DFT results

When the (110) facet of CaF2-type CoSi₂ (thickness t = 3.8 Å) is calculated with PBE, the N(E) within ~0.2 eV of EF is 0.653 states/eV per atom. We ran r²SCAN on the (001) facet of cubic KF (Fm3̄m, #225) (thickness t = 16.3 Å) and found that its conduction band minimum below the vacuum level is 0.37 eV.